α-cristobalite SiO2(101) with a single-silanol density of 4.9 nm⁻², reaction O-InMe2* + H2Se → O-InMe(SeH)* + CH4 (co-reactant's ligand exchange; following O-H* + InMe3 → O-InMe2* + CH4; the grafted In is bonded to one O and one OH of the surface), 1.63 nm² cell by r2SCAN+rVV10 => zero-point correction to the activation barrier (from the adsorbed state) -0.04 eV, zero-point correction to the transition-state energy (relative to the separated reactants) -0.01 eV, zero-point correction to the adsorption energy before reaction 0.03 eV, zero-point correction to the reaction energy (from the separated reactants to the separated products) 0.08 eV
surface step W(CH3)6* + O* → W(CH2)(CH3)5* + OH* on the (110) face of tungsten by harmonic transition-state theory on rev-vdW-DF2 (remark: this method missed its lab check on barriers) => log10 of the forward rate constant in s⁻¹ (200 °C, per site at unit coverages) 1.0, log10 of the forward rate constant in s⁻¹ (300 °C, per site at unit coverages) 2.9, log10 of the forward rate constant in s⁻¹ (400 °C, per site at unit coverages) 4.2, log10 of the backward rate constant in s⁻¹ (300 °C, per site at unit coverages) -12.2
HfSi(210) surface reaction HfBr2* → HfBr* + Br* (Si-terminated slab, cell edges b < c < a) by RPBE//rev-vdW-DF2 => activation barrier from the adsorbed reactant 1.18 eV
gas-phase addition Mo((CH3)3CN)2Cl2 + H2O → Mo((CH3)3CNH)((CH3)3CN)(OH)Cl2 by ωB97M-V//ωB97X-D3(BJ) (remark: not checked against measurements) => activation enthalpy at 298 K (from separated reactants, singlet path) 43.5 kJ/mol
oxygen interstitial (O_i) in a-In-Ga-Zn-O with In:Ga:Zn = 1:1:2, mean over sites by r2SCAN (remark: a learned potential made the glass; not checked against measurements; it may sooner change its charge at some sites; a lower hop is often missed) => lowest single-hop barrier (charge -2, the spare oxide ion moves on) 0.86 eV
dissociation of adsorbed CH3CH2I into adsorbed C2H5 and I on the Ru(0001) surface precovered with 1.9 MeCp ligands per nm², 1.59 nm² cell by RPBE//rev-vdW-DF2 (remark: not checked against measurements) => reaction energy (each species adsorbed separately) -1.26 eV
tetragonal SrTiO3 [I4/mcm], Mo on Ti's site, charge -1, spin 3/2, about C4h symmetry, nucleus: Ti with 6 O at 1.88 to 1.99 Å, 3.9 Å from the atom with the most spin, mean of 6 alike by DD-PBE0 on HSE06 geometries (remark: hardly checked against measurements for such a metal; much of the isotropic part may be the PAW potential's error; some of the distortion may be the host's own; the orbital term is left out, and may be large) => isotropic ⁴⁷Ti hyperfine coupling a 1.82 MHz
the reaction Co(CO)3(NO)* → Co(CO)3* + NO* on Al/Co-terminated CoAl(110) precovered with 4.4 CO per nm², 0.91 nm² cell by r2SCAN+rVV10//rev-vdW-DF2 (remark: the same calculation in rev-vdW-DF2 missed its lab check on clean surfaces' barriers; the saddle has no imaginary mode on a rigid slab; the slab's lower magnetic state isn't used; the clean surface's value is doubtful) => energy of the transition state less that on the clean surface, both relative to the gas 0.26 eV
gaseous (CF3CO)2O, name: trifluoroacetic anhydride by G0W0@ωB97X-D3(BJ)//ωB97X-D3(BJ) => binding energy of occupied level 13 (counted from the highest, with levels of like energy grouped) 18.2 eV, binding energy of occupied level 14 (counted from the highest, with levels of like energy grouped) 19.0 eV
amorphous indium-gallium oxide (1:1 In:Ga), Ga atom (bonded to 4 O; 2.28 Å from the defect) at interstitial H (charge +1; as a hydroxyl; nearest metals Ga at 2.3 Å, Ga at 2.5 Å, In at 2.7 Å, In at 2.8 Å and Ga at 3.3 Å) by HSE06 on r2SCAN geometries (remark: such values missed their lab check; a learned potential made the glass; includes a lasting rearrangement of the glass) => quadrupole coupling C_Q of ⁷¹Ga -20.2 MHz
clean adatom-covered Si(111)-(2×2) surface, reaction SiH2Br2(g) → SiH2Br* + Br* (dissociative adsorption; SiH2Br goes to the Si rest atom and Br to the Si adatom) at an adatom and the nearest rest atom (bare Si and bare Si), 1.54 nm² cell by r2SCAN+rVV10 => Si-Si distance at the transition state (a bond that the reaction forms) 2.47 Å, Br-Si distance at the transition state (a bond that the reaction forms) 2.82 Å, Si-Br distance at the transition state (a bond that the reaction breaks) 2.49 Å, lower bound on the transition state's imaginary frequency 111 cm-1
an adatom of F on free-standing monolayer SnSe (puckered) by r2SCAN+rVV10 (remark: not checked against measurements) => binding energy of the free neutral atom to the sheet (positive if bound) 3.41 eV
Ni2Al3 [P-3m1, #164], Co incorporated on the Al sublattice (Co_Al), the lowest of the inequivalent sites, rich limits set by the pure elements or spontaneous vacancies, ignoring other compounds by PBEsol on r2SCAN geometries (remark: not checked against measurements) => solution energy (Ni-rich, Co from bulk Co) 1.14 eV, solution energy (Al-rich, Co from bulk Co) 2.17 eV
decomposition of surface-bound AlCl3 to surface-bound AlCl2 and Cl on Al-terminated Al3Ta(110) bearing an Cl precoverage of 8.6 per nm², 1.4 nm² cell by harmonic transition-state theory on RPBE//rev-vdW-DF2 (remark: the surface itself rearranges; the layer rearranges into a higher form than its reference, and a lower one may exist; an adsorbed state may be short-lived; the layer has a lower arrangement that the search missed; the barrier may be far too high, as the path may not begin at the reactant's lowest pose; may include a further rebuilding of the surface; no saddle, and the path may rise further; may be too fast, as any rise to the separated fragments isn't counted; the reactant is unbound in this method, so this means little) => log10 of the forward rate constant in s⁻¹ (200 °C) -5.0, log10 of the forward rate constant in s⁻¹ (300 °C) -2.2, log10 of the forward rate constant in s⁻¹ (400 °C) -0.2
a-Al2O3 with OH (reconstructed), OH → F at 5.4 nm⁻², recoil ejection of AlF from the surface, kick along the outward normal to the group AlF as a whole with ligands that it shared with its neighbours, which has 3 Al-O and 1 F-Al bonds to the surface and whose Al lies 2.24 Å below the highest atom, 1.11 nm² cell at 0 K by PBEsol on r2SCAN geometries (remark: not checked against measurements; a learned potential made the glass) => frozen-atom removal energy (to take neutral AlF far away with every atom frozen) 11.16 eV
ligand-exchange pathway from RuHF4 + AlH3 to RuH2F3 + AlH2F in the gas phase by CCSD(T)//ωB97X-D3(BJ) (ωB97X-V for some structures) (remark: not checked against measurements; the saddle lies below the separated products; part of the path wasn't followed, so the barrier may be higher; its basis overbinds saddles with such heavy atoms, so the barrier is probably too low) => transition-state enthalpy at 298 K (relative to the separated reactants, quartet path) -140.3 kJ/mol
CHC on Ru/Si-terminated RuSi(110) (CsCl type) with 14.4 Si/nm² precoverage, 0.97 nm² cell by rev-vdW-DF2 (remark: an adsorbed state may be short-lived) => shortest bond from adsorbate C to surface Si 1.84 Å, C-C bond length within the adsorbate 1.51 Å, C-H bond length within the adsorbate 1.10 Å
hydroxylated monoclinic HfO2(-111), with 2.3 terminal OH and 2.3 bridging OH per nm², band of the antisymmetric Hf-O stretch of O bonded to three Hf and Mo (mixed with the antisymmetric Mo-F stretch of F bonded to Hf and Mo; the lower in wavenumber of 2 such; one mode per cell) at the reacting site after the step O-H* + MoF6 → O-MoF5* + HF, 1.3 nm² cell by rev-vdW-DF2 (remark: not checked against measurements; other bonds also changed, which the equation doesn't show; the product may have lower forms; less sure, as it couples to atoms that were held) => infrared intensity (per cell, field normal to the surface) 0.8 km/mol
Al2SbAs [P-4m2, #115], Ga incorporated on the Al sublattice (Ga_Al), an ordered alloy by DD-RSH-CAM => distance from the Ga atom to its nearest neighbour, As (charge 0) 2.51 Å, displacement of the Ga atom from the lattice site (charge 0) 0.02 Å
hydrolytic cleavage of the indium–arsenic bond of the InAs model compound In(OH)2(H2O)-AsH2 by H2O in an aqueous medium, 2 further explicit waters, in pure water, hydrolysis by PBE0-D3(BJ)/SMD//B3LYP-D4 (remark: this method missed its lab check; the change with temperature is unreliable; the metal has fewer neighbors than in many solids, so may react far more easily than its film; the metal may hold too few waters; ωB97M-V's barriers on metals are below measured ones) => log10 of the Eyring rate per bond in s⁻¹ (80 °C, in pure water) -1.6, log10 of the Eyring rate per bond in s⁻¹ (160 °C, in pure water) -0.4
amorphous In-Ga-Zn oxide (In:Ga:Zn = 4:1:1), O atom (bonded to 3 In; 3.49 Å from the defect) at interstitial H (charge +1; as a hydroxyl; nearest metals In at 2.6 Å, In at 2.7 Å, In at 2.7 Å, In at 3.0 Å and In at 3.1 Å) by LAK on r2SCAN geometries (remark: such values missed their lab check; a learned potential made the glass) => quadrupole coupling C_Q of ¹⁷O 3.10 MHz
FE KNbO3 (tetragonal, P4mm, (001) orientation) contacted on both sides by VN(001) electrodes shorted together, 16 cation planes thick, ending in NbO2 below and KO above, rock-salt VN strained to fit the film, started as one domain, polarized toward the top interface, polarity named as it started by PBEsol with a finer k-mesh on r2SCAN+rVV10 geometries (remark: the same calculation in HSE06 missed its lab check; the film split into two opposed domains, so its polarization and field are only means; carriers spilled into the film in r2SCAN+rVV10, so barriers and fields reflect a pinned band edge, not the interface; rough, as the potential in the film isn't linear) => electron barrier (interface that the polarization points away from) -0.30 eV, electron barrier (interface that the polarization points toward) -0.69 eV, hole barrier (interface that the polarization points away from) 1.79 eV, hole barrier (interface that the polarization points toward) 2.18 eV
gaseous MoCp2(NH2)2, name: diamidobis(cyclopentadienyl)molybdenum by ωB97M-V//ωB97X-D3(BJ) (remark: a ground state's spin is unsure) => C 2p share of the extra electron's orbital in the relaxed anion 16 %
bixbyite In2O3 [Ia-3], La on In's site, C2-symmetric In site, charge +2, no free-carrier scattering, 1e20 defects/cm³ by HSE06 (partly with r2SCAN force constants) + T-matrix and Boltzmann transport (remark: the same calculation in r2SCAN missed its lab check on dopants that give free carriers; the defect's scattering is probably a little low) => lattice thermal conductivity at 300 K (with only the defect's force-constant change) 8.64 W/(m K)